Calculated properties

crystal & symmetry & case & theory & remark & result \\
\hline
Ge on Hf's site near the interface of monoclinic HfO2(001) on amorphous SiO2 & - & 0.5 Å into the monoclinic HfO2 from interface 2, at a site bonded to 7 O & HSE06 & one site in one model; this method missed its lab check & Fermi-contact term A_iso for Ge-73, atom of highest spin density, q = -1 -996.5 MHz \\
MoI3 adsorbate on the silicon-terminated (110) face of Mo3Si already covered by 17.7 additional silicon atoms per square nanometer & - & 1.35 nm² cell & optB88-vdW//rev-vdW-DF2 & the same calculation in rev-vdW-DF2 missed its lab check on clean surfaces; the surface itself rearranges; the search may have missed a lower arrangement of the layer & adsorption energy (negative values indicate binding) -4.91 eV; E_ads − E_ads(clean surface), positive if weaker 0.23 eV \\
alpha-quartz SiO2 & P3221 & S on O's site next to interstitial Na, charge 0, spin 1/2, about C1 symmetry, nucleus: Na with 5 O at 2.17 to 2.59 Å and 1 S at 2.69 Å, part of the defect, 2.85 Å from the atom with the most spin & PBEsol on HSE06 geometries & - & ²³Na quadrupolar coupling constant CQ -4.78 MHz; spin-up minus spin-down electron count in the atom's Voronoi cell 0.003 electrons \\
non-crystalline Ga2O3 & - & O atom (bonded to 3 Ga; 2.65 Å from the defect) at interstitial H (charge -1; as H on metal; nearest metals Ga at 1.6 Å, Ga at 2.5 Å, Ga at 3.0 Å, Ga at 3.2 Å and Ga at 3.3 Å) & LAK on r2SCAN geometries & such values missed their lab check; a learned potential made the glass; usually not the lowest form at this charge; includes a lasting rearrangement of the glass & oxygen-17 quadrupolar coupling C_Q 4.74 MHz \\
4H-silicon carbide & - & vanadium substitutional on Si, 4H polytype, charge -1, spin 1, on the quasi-cubic site of Si, about C3v symmetry, nucleus: C with 4 Si at 1.90 to 1.91 Å, 3.06 Å from the atom with the most spin & DD-PBE0 on HSE06 geometries & - & ¹³C Fermi contact term a -0.65 MHz; dipolar ¹³C hyperfine coupling constant T (A∥ = a_iso + 2T) 0.66 MHz; spin-up minus spin-down electron count in the atom's Voronoi cell -0.002 electrons \\
6-layer AbACaCAbABcBCaCAbA MoS2 & - & sites lettered from the bottom, anions in capitals & r2SCAN+rVV10 & not checked against measurements & zone-center VBM energy with the top-side vacuum level set to zero -5.604 eV; proportion of the valence-band-edge state localised in layer 1 from the bottom 0.00 %; proportion of the valence-band-edge state localised in layer 2 from the bottom 2 %; proportion of the valence-band-edge state localised in layer 3 from the bottom 10 %; proportion of the valence-band-edge state localised in layer 4 from the bottom 30 %; proportion of the valence-band-edge state localised in layer 5 from the bottom 42 % \\
gaseous RuHCl3 & - & name: trichlorohydridoruthenium & binary-encounter-Bethe (BEB) theory on G0W0 levels//ωB97X-D3(BJ) & not checked against measurements; a ground state's spin is unsure & total ionization cross section at an incident electron energy of 70 eV 16.0 Å²; total ionization cross section at an incident electron energy of 100 eV 15.5 Å²; total ionization cross section at an incident electron energy of 200 eV 12.2 Å²; total ionization cross section at an incident electron energy of 500 eV 7.12 Å²; total ionization cross section at an incident electron energy of 1000 eV 4.30 Å² \\
diamond-cubic germanium & Fd-3m & F–In defect pair (F_i–In_Ge), at the measured lattice, charge 0, atom: In with 1 F at 2.14 Å and 3 Ge at 2.52 to 2.53 Å, part of the defect & HSE06 ΔSCF on r2SCAN geometries & such values missed their lab check, which had only other elements; one k-point can split like atoms by about 0.3 eV & ΔEB(In 3d) relative to In_Ge (q = -1) 0.65 eV \\